monoclinic In<sub>2</sub>AlPSb<sub>2</sub> (Cm), neutral phosphorus-on-aluminum antisite (next to 2 P and 2 Sb), relative to the pure elements, supercell of 36 atoms; LDA (remark: doubtful: it includes the strain energy of another functional's geometry); formation energy 1.8 eV
PbCoO6At (P312), V_O⁰ center, pure-element reservoirs, 27-atom supercell; LDA (remark: doubtful: it includes the strain energy of another functional's geometry); formation energy 0.6 eV